DFT results

## unsupported (110) nanosheet comprising 8 cationic layers of m-Hf₀.₅Zr₀.₅O₂ (P21/c), Hf planes alternating with Zr planes, NH₃ coverage: 3 per 38 Å² cell on each face
r2SCAN on r2SCAN+rVV10 geometries results
remark: not checked against measurements; some molecules are loosely bound and turn easily; sensitive to the arrangement of H
absolute vacuum-level difference between the two surfaces: 0.05 eV